YNi2B2C in I4/mmm, (100) facet, film thickness 5.3 Å; DFT (PBE); E_vac − EF: 4.0 eV
As4P3Br3 in Cm; PET-MAD-S 1.6+D3(BJ) (machine-learned potential); ΔHf: -0.1 eV/atom
TiSi3C4 in P3m1, P at the C position (site 4 of 4), 1/16 substitution; HSE03 (remark: doubtful); total spin moment per cell: 0.500 Bohr magnetons; largest on-site spin moment: 0.154 Bohr magnetons
TiSeS in P-3m1, neutral vacant S site, 24-atom host supercell; PBE+D3(BJ) (remark: doubtful); mean density of states in a window of roughly ±0.4 eV centred on EF: 0.494 states/eV per atom
TiMoAl10 in R-3, Ge substituting for Al (next to 9 Al and 3 Ti), 1 in 40; DFT (PBE); unit-cell parameter a: 4.995 Å; lattice constant c: 26.48 Å; avg. dopant–NN distance (12 neighbors): 2.839 Å; relative change in volume per atom: 0.023 %
Zr2CN in P4/mmm; DFT (PBEsol); calculated VBM–CBM gap: 0.0 eV
PbMg5TeSSe4 in Cm; DFT (PBEsol); volume: 28 A^3/atom
SnC in P3m1, (11-20) facet, film thickness 3.5 Å; DFT (LDA); calculated smallest direct gap: 0.247 eV
R-Nb2O5 in C2/m, (100) surface, 12.9 Å film; revPBE; EA: 4.1 eV [lab value: Nb2O5 (phase not stated): electron affinity 4.25 eV (from conduction band minimum versus vacuum)]
AlAs, (110) facet, film thickness 8.1 Å; HSE06@PBE; calculated VBM–CBM gap: 1.8 eV [lab value: bulk AlAs (F-43m): band gap 2.17 eV (298 K)]
NaAlAsI in Fmmm, (010) biaxial strain ε∥ = +1%, ordered-cell indexing; MS2; calculated widest band gap in the vicinity of the Fermi level: 1.567 eV; calculated gap between the highest occupied and lowest unoccupied levels: 1.567 eV
ordered AlP0.25As0.75 in Cm; MACE-MPA-0 (machine-learned potential); ΔHf: -0.5 eV/atom
Ta4SeS in P4mm, sheet, 1 layer; DFT (PBEsol) (remark: doubtful); E_vac − EF: 3.7 eV
berndtite (SnS2) in P-3m1, nanosheet, number of layers: 4; LDA+SOC; EA: 5.5 eV [lab value: SnS2 (P-3m1): electron affinity 4.24 eV]
ReSTe in R3m; PET-OMAD-S (machine-learned potential) (remark: doubtful: it includes the strain energy of another functional's geometry); ΔHf: 0.0 eV/atom
HfS2 in I-42d, (110) surface, 5.8 Å film; PBE0@PBE (remark: doubtful: the cells may differ in a second way, such as a distortion that only some of them made, so their differences needn't come from the stated change); calculated VBM–CBM gap: 3.6 eV [lab value: bulk HfS2 (phase not stated): band gap 2.0 eV (bulk)]
Mo4TeSeS6, sheet; RPBE (remark: doubtful: it includes the strain energy of another functional's geometry); E_mix (reference: Mo2SeS3 and Mo2TeS3 sheets of the same type): 1.277 meV/atom
ZrMoN2 in P-6m2, (11-20) facet, film thickness 7.3 Å; DFT (PBEsol) (remark: doubtful: it includes the strain energy of another functional's geometry); surface energy γ: 1.5 J/m2
ordered Hf0.5Zr0.5SiO4 in I-4; MACE-MPA-0 (machine-learned potential); volume: 10 A^3/atom
ordered Zr0.5Ti0.5N in P4/mmm, (110) facet, film thickness 4.4 Å; PET-OMat-S (machine-learned potential); surface energy γ: 1.1 J/m2
InGaAlSb3 in Imm2; PET-MAD-S 1.6+D3(BJ) (machine-learned potential); ΔHf: -0.2 eV/atom
AgCu2AuSn2 in I4mm, (100) facet, film thickness 6.2 Å; PBE+D3(BJ); mean density of states in a window of roughly ±0.2 eV centred on EF: 0.322 states/eV per atom
fluorite-type CoSi2 in Fm-3m; revPBE; mean density of states in a window of roughly ±0.2 eV centred on EF: 0.339 states/eV per atom; average Fermi velocity: 7.500 10⁵ m/s
PbSn4Se5 in I4/mmm, (110) facet, film thickness 6.0 Å; DFT (PBEsol); EA: 3.4 eV
BaGa5 in P6/mmm; SevenNet-0 (machine-learned potential); G_VRH: 3.60 GPa; E_VRH: 10.49 GPa; elastic stiffness constant C11: 48.74 GPa; elastic stiffness constant C12: 40.25 GPa; elastic stiffness constant C13: 30.65 GPa; elastic stiffness constant C33: 52.96 GPa
Sb2OS2 in C2/m, sheet, 1 layer; optB88-vdW; calculated smallest direct gap: 1.962 eV
PbSiGeC in I212121; DFT (PBEsol); calculated VBM–CBM gap: 0.0 eV
LaYNb2O8 in C2, Mo at the Nb position (site 2 of 2), 1/4 substitution; DFT (PBEsol); ΔE_sub: 3.2 eV
NaSnN in P63mc, (11-20) surface, 10.0 Å film; hybrid DFT (HSE06); EA: 2.6 eV
NaHg2 in P6/mmm, (10-10) facet, film thickness 13.5 Å; PW91; mean density of states in a window of roughly ±0.2 eV centred on EF: 0.378 states/eV per atom
1T-CoTe2, nanosheet, number of layers: 2; rev-vdW-DF2; average nearest-neighbour interatomic distance: 2.535 Å; z_max − z_min of the atomic positions: 8.356 Å; mean layer spacing: 5.583 Å
SnBiSbTe4 in R3m; r2SCAN+rVV10; me*: 0.15 m0